In the lab, W (Im-3m) shows a mean surface energy of 2.9 J/m².
Task: estimate the RPBE on rescaled PBEsol geometries result for the (701) surface of W in Im-3m (unreconstructed, vicinal to (100)) (remark: not checked against measurements).
Answer: surface energy 3.76 J/m²

Q: What does RPBE ΔSCF on r2SCAN+rVV10 geometries give for a C atom (bonded to 3 C, and to Rh of the surface) of intact adsorbed Ru(EtCp)2 on bare Rh(111) surface (coverage 1.01 per nm²) (remark: not checked against measurements; partly dissociated, with a bond stretched by over 18%)?
A: The core-level C 1s binding-energy shift (relative to C bonded to 3 C and Ru in gaseous Ru(EtCp)2, after adding the adsorbate-free surface's work function) is -0.57 eV.

Q: What does HSE06 on r2SCAN geometries give for an O atom (bonded to 2 Ga; 2.64 Å from the defect) at an O vacancy with one H 2.6 Å away (charge -1; as H on metal; the missing O was bonded to 4 Ga; the metals nearest to the vacant site are Ga at 1.5 Å, Ga at 1.8 Å, Ga at 2.3 Å, Ga at 2.3 Å and Ga at 3.3 Å) in amorphous Ga2O3 (remark: such values missed their lab check; a learned potential made the glass; metals trap two of the electrons)?
A: The quadrupole coupling C_Q of ¹⁷O is -6.51 MHz.

Q: What does rev-vdW-DF2//r2SCAN+rVV10 give for octafluorocyclobutane adsorbed on a free monolayer of WS2 (coverage 0.72 per nm², intact) (remark: not checked against measurements)?
A: The adsorption energy (negative if bound) is -0.27 eV.

Task: estimate the DFT (PBEsol) result for the antipolar Pbca phase of Hf₀.₅Zr₀.₅O₂ with 12.5% cation-site Y and 6.25% anion-site F substitution (stress-free, one quasi-random Hf14Zr14Y4O60F4 cell) (remark: not checked against measurements).
Answer: energy relative to the polar Pca21 phase -9.6 meV per formula unit

Q: What does G0W0@ωB97X-D3(BJ)//ωB97X-D3(BJ) give for gaseous FeH(CO)4 (name: tetracarbonylhydridoiron) (remark: not checked against measurements)?
A: The binding energy of occupied level 7 (counted from the highest, with levels of like energy grouped) is 10.9 eV, the binding energy of occupied level 8 (counted from the highest, with levels of like energy grouped) is 14.8 eV, the binding energy of occupied level 9 (counted from the highest, with levels of like energy grouped) is 15.1 eV, the binding energy of occupied level 10 (counted from the highest, with levels of like energy grouped) is 15.2 eV, the binding energy of occupied level 11 (counted from the highest, with levels of like energy grouped) is 16.1 eV and the binding energy of occupied level 12 (counted from the highest, with levels of like energy grouped) is 16.4 eV.

Q: What does r2SCAN+rVV10 give for one HCl molecule in GeS₂ with an amorphous structure (at one cell's lowest site, centred 2.92 Å from the nearest atom of the undisturbed glass, closest contact H to S 2.12 Å) (remark: not checked against measurements; a learned potential made the glass; for the intact gas, which may also react with the glass)?
A: The solution energy (from the free gas, negative if bound) is -0.36 eV and the zero-point correction to the solution energy is 0.04 eV.

Q: What does harmonic transition-state theory on rev-vdW-DF2 give for the reaction Ni(PF3)2* → Ni(PF3)* + PF3* on Ni/Si-terminated NiSi(010) (axes b < a < c) (remark: this method missed its lab check on barriers)?
A: The log10 of the forward rate constant in s⁻¹ (200 °C) is 6.6, the log10 of the forward rate constant in s⁻¹ (300 °C) is 7.7, the log10 of the forward rate constant in s⁻¹ (400 °C) is 8.4 and the log10 of the backward rate constant in s⁻¹ (300 °C, per site at unit coverages) is 2.2.

Q: What does HISS give for H_i near the SiO₂/4H-SiC(1-100) interface (5.6 Å into the 4H-SiC from interface 2, bonded to 1 C at charge +1, bonded to 4 Si at charge -1, Fermi level at the VBM of 4H-SiC, against H2 molecules) (remark: one site in one model; not checked against measurements)?
A: The formation energy (charge +1) is 0.37 eV, the formation energy (charge 0) is 3.17 eV and the formation energy (charge -1) is 4.62 eV.

Q: What does r2SCAN with HSE06 band edges give for Co at the Zn position (Co_Zn) in MgZnO₂ in #26 (an ordered alloy, in the growth that favours it most, with chemical potentials relative to the elements of 0 eV for Co and -0.85 eV for Zn) (remark: the host itself is unstable; the chemical potentials are unsure; not checked against measurements)?
A: The formation energy with Fermi level at valence band top (charge +2) is -1.94 eV, the formation energy with Fermi level at valence band top (charge +1) is -1.60 eV, the formation energy with Fermi level at valence band top (charge 0) is 0.26 eV and the formation energy with Fermi level in mid gap is 0.26 eV.

Task: estimate the HSE06 on r2SCAN geometries result for an O atom (neighbours Ga at 1.83 Å (which has 3 O), Ga at 1.84 Å (4 O), Zn at 2.05 Å (4 O); 2.84 Å from the defect) at interstitial H (charge -1; as H on metal; nearest metals Ga at 1.6 Å, Zn at 2.1 Å, Zn at 2.8 Å, Ga at 2.9 Å and Zn at 3.5 Å) in amorphous Ga-Zn oxide (Ga:Zn = 2:1) (remark: such values missed their lab check; a learned potential made the glass; usually not the lowest form at this charge; includes a lasting rearrangement of the glass; the sign means little, as η is near 1).
Answer: quadrupole coupling C_Q of ¹⁷O 5.12 MHz and field-gradient asymmetry η 0.95

Task: estimate the PBEsol on r2SCAN geometries result for an interstitial Ni atom in hydrogenated amorphous carbon (a-C:H) containing 36 at.% H (charge +2, Fermi level at mid-gap, mean over cells' lowest sites) (remark: not checked against measurements; the glass is a bond-switching model; charge or spin leaves the guest in some cells; an electronic state is unsure).
Answer: solution energy (against bulk Ni) 4.43 eV and solution energy (against a free Ni atom) -1.03 eV

Task: estimate the binary-encounter-Bethe (BEB) theory on G0W0 levels//ωB97X-D3(BJ) result for gaseous La(SMe)3 (name: tris(methanethiolato)lanthanum) (remark: not checked against measurements).
Answer: electron-impact ionization rate coefficient (Maxwellian electrons, kT = 2 eV) 1.8e-15 m³/s, electron-impact ionization rate coefficient (Maxwellian electrons, kT = 3 eV) 1.1e-14 m³/s, electron-impact ionization rate coefficient (Maxwellian electrons, kT = 5 eV) 5.8e-14 m³/s and electron-impact ionization rate coefficient (Maxwellian electrons, kT = 10 eV) 2.5e-13 m³/s

Q: What does DFT (r2SCAN) give for an O atom (neighbours Ga at 1.86 Å (which has 4 O), Ga at 1.86 Å (4 O), In at 2.19 Å (5 O); 3.72 Å from the defect) at an O vacancy (charge 0; the missing O was bonded to 1 In and 2 Ga; nearest metals Ga at 1.6 Å, In at 1.7 Å, Ga at 1.9 Å, Ga at 3.0 Å and Ga at 3.4 Å) in amorphous In-Ga oxide (In:Ga = 1:2) (remark: not checked against measurements; a learned potential made the glass; with the core hole its sign may differ)?
A: The initial-state O 1s binding-energy shift (relative to its element's mean in the defect-free film) is 0.20 eV and the initial-state O 1s binding-energy shift (relative to the same atom without the defect) is 0.82 eV.

Task: estimate the r2SCAN molecular dynamics result for a PKA on the S sublattice of MoS₂ (2H polytype, bonded to 3 Mo, 150-atom cell at 0 K, at r2SCAN+rVV10's lattice, kicked about 3° off the line of one of its bonds, away from that neighbour, 98° from pointing at a bonded neighbour, 133° from the c axis, on a line that passes 0.2 Å from the S atom 4.8 Å ahead, one trajectory after a recoil of 9.09 eV).
Answer: time of the highest potential energy 74.4 fs, distance of the struck atom from its site (at the highest potential energy) 2.83 Å, closest Mo-Mo approach in the cell 3.01 Å, closest Mo-S approach in the cell 2.21 Å and closest S-S approach in the cell 1.79 Å

Q: What does r2SCAN+rVV10//rev-vdW-DF2 give for Si₃H₈* → SiH₃SiHSiH₃* + H* on the Si-terminated CoSi₂(111) surface with 3.6 CO/nm² preadsorbed (1.12 nm² cell) (remark: not checked against measurements; an adsorbed state may be short-lived)?
A: The reaction energy (each species adsorbed separately) is -0.86 eV.

Task: estimate the HSE06 ΔSCF on r2SCAN geometries result for O on N's site next to Y on Al's site in wurtzite AlN in P63mc (charge -1, atom: Al with 1 O at 1.76 Å and 3 N at 1.86 to 1.91 Å, 1.8 Å from the defect) (remark: such values missed their lab check, which had only other elements).
Answer: core-level Al 2p binding-energy shift (relative to the perfect crystal) -0.26 eV

Q: What does r2SCAN+rVV10//rev-vdW-DF2 give for the reaction Al(N(CH3)2)2(Cp)* → Al(N(CH3)2)2* + (Cp)* on Al/Cu-terminated θ-CuAl2(101) (remark: the same calculation in rev-vdW-DF2 missed its lab check; the surface itself rearranges; the saddle has no imaginary mode on a rigid slab)?
A: The activation barrier from the adsorbed reactant is 0.35 eV.

Task: estimate the binary-encounter-Bethe (BEB) theory on Hartree-Fock orbitals with an ωB97M-V threshold result for gaseous Sr(O2CH)2 (name: bis(formato)strontium) (remark: not checked against measurements).
Answer: total electron-impact ionization cross section at 12 eV 0.112 Å² and total electron-impact ionization cross section at 15 eV 1.02 Å²

Q: What does DFT (r2SCAN) give for the 18 non-hydroxyl O atoms (those within 4 Å of the defect) at an O vacancy holding two H (charge +2; as one H on metal and a hydroxyl; the missing O was bonded to 3 In and 1 Ga; nearest metals In at 2.0 Å, In at 2.2 Å, Ga at 2.4 Å, In at 2.8 Å and In at 3.8 Å) in amorphous In-Ga mixed oxide with a molar In-to-Ga ratio of 1:1 (remark: not checked against measurements; a learned potential made the glass; without the cell's charged background, about 0.2 eV higher per unit of positive charge)?
A: The mean initial-state O 1s binding-energy shift (relative to the same atoms without the defect) is 0.17 eV.

Q: What does r2SCAN+rVV10 give for the reaction O-Si(SiCl3)Cl2* + N2H4 → O-Si(SiCl3)Cl(NHNH2)* + HCl (co-reactant's ligand exchange; following O-H* + Si2Cl6 → O-Si(SiCl3)Cl2* + HCl; the grafted Si is bonded to one O of the surface; SiCl3 = trichlorosilyl) on low-cristobalite SiO₂(101) carrying 4.9 single (Q³) SiOH groups per 100 Å² (1.63 nm² cell)?
A: The length of the new Si-N bond in the product is 1.71 Å.

Q: What does rev-vdW-DF2//r2SCAN+rVV10 give for Zr(NMe2)4 adsorbed on hydroxylated bixbyite In2O3(111), with 3.4 bridging OH per nm² (coverage 0.56 per nm², intact) (remark: not checked against measurements; at best metastable, as a reacted form is lower in r2SCAN+rVV10; a bond of the surface opens)?
A: The adsorption energy (negative if bound) is -1.62 eV.

Q: What does ωB97X-D3(BJ) give for the gas-phase protolysis WCl6 + H2O2 → W(OOH)Cl5 + HCl?
A: The W-Cl distance (reacting bond in the first reactant) is 2.27 Å, the W-Cl Mayer bond order (reacting bond in the first reactant) is 1.17, the Hirshfeld charge on the W in the first reactant is 0.57 e, the H-O distance (reacting bond in the second reactant) is 0.97 Å and the H-O Mayer bond order (reacting bond in the second reactant) is 0.98.

Task: estimate the harmonic transition-state theory on RPBE//rev-vdW-DF2 result for the surface reaction TaF₅_ad → TaF₄_ad + F_ad on Al-terminated Al₃Ta(110) in the presence of 17.9 coadsorbed Ta per nm² (1.4 nm² cell) (remark: an adsorbed state may be short-lived; it may split as it lands; may be too fast, as any rise to the separated fragments isn't counted).
Answer: log10 of the forward rate constant in s⁻¹ (200 °C) 11.5, log10 of the forward rate constant in s⁻¹ (300 °C) 11.7 and log10 of the forward rate constant in s⁻¹ (400 °C) 11.9

Q: What does PBEsol on HSE06 geometries give for the Li–Si complex (Liᵢ–Si_Hf) in monoclinic HfO₂ (charge 0, spin 1/2, about C1 symmetry, nucleus: Si with 3 O at 1.64 to 1.67 Å and 1 Li at 2.36 Å, part of the defect and with the most spin) (remark: this charge is never the stable one)?
A: The net spin on the atom (in its Voronoi cell) is 0.495 electrons.

Q: What does ωB97M-V/SMD//B3LYP-D4 give for the second transition state in the aqueous oxidation of the Ge-Ge bond of Ge(OGeH3)3-GeH3 (a cluster model of germanium under its native oxide) by HO2⁻ (3 further explicit waters, etchant at 1 mol/L, multistep oxidation; at this point: Ge-O forms, Ge-Ge breaks and O-O breaks) (remark: probably too high, as this functional overestimates saddles with a long O-O bond)?
A: The Ge-Ge Wiberg bond order (bond to the leaving group) is 0.58, the intrinsic atomic orbital charge on the central Ge is 1.39 e and the intrinsic atomic orbital charge on the leaving Ge is 0.34 e.

Q: What does RPBE at r2SCAN's lattice give for the H–Ca complex (Hᵢ–Ca_Y) in cubic Y₂O₃ in #206 (charge 0, C1 symmetry, local vibrational mode: the highest of 3, mainly a stretch of O-H)?
A: The harmonic wavenumber is 3308 cm-1.

Q: What does PBEsol on r2SCAN geometries give for Zr at the Mo position (Zr_Mo) in Mo₂N in #141 (remark: not checked against measurements; the host's order may not be its lowest; the perfect host can distort, which makes this less sure; may not be converged with the cell's size)?
A: The solution energy (against bulk Zr and bulk Mo) is -1.88 eV.

Task: estimate the r2SCAN+rVV10 with PBEsol's Born charges and ε∞ result for Cd-substituted perovskite SrZrO₃ (1 Cd on Sr sites per 8 formula units) (stress-free, space group Pm, pseudocubic axes a ≤ b ≤ c, single domain at 0 K and fixed strain) (remark: this method missed its lab check; the cell is polar, so this may be a frozen ferroelectric's response).
Answer: lowest principal static permittivity 32.4, middle principal static permittivity 35.3 and highest principal static permittivity 39.1

Q: What does DFT (r2SCAN) give for the Ia-3 phase of In₂O₃ with yttrium incorporated at 1.56% of its indium sites (4.8×10²⁰ dopants per cm³) (periodic array of neutral dopants, site beside 6 O, at the undoped r2SCAN lattice, a competing form, moved to the site beside 6 O, site symmetry -3) (remark: not checked against measurements)?
A: The energy relative to the preferred form with site symmetry 2 is 0.08 eV, the mean nearest-neighbor distance of Y is 2.255 Å and the displacement of Y from the lattice site is 0.00 Å.

Task: estimate the PBEsol on HSE06 geometries result for Al on Ge's site next to Si on Ge's site in alpha-quartz GeO2 in P3121 (charge +1, spin 1, about C1 symmetry, nucleus: O with 1 Al at 1.84 Å and 1 Ge at 1.86 Å, with the most spin).
Answer: isotropic ¹⁷O hyperfine coupling a -9.95 MHz, axial ¹⁷O hyperfine coupling b (A∥ = a + 2b) -42.1 MHz, quadrupole coupling eQVzz/h of ¹⁷O -7.08 MHz and net spin on the atom (in its Voronoi cell) 0.579 electrons

Q: What does G0W0@ωB97X-D3(BJ)//ωB97X-D3(BJ) give for gaseous RuO2F2 (name: difluorodioxoruthenium) (remark: not checked against measurements)?
A: The binding energy of occupied level 13 (counted from the highest, with levels of like energy grouped) is 31.2 eV and the binding energy of occupied level 14 (counted from the highest, with levels of like energy grouped) is 36.1 eV.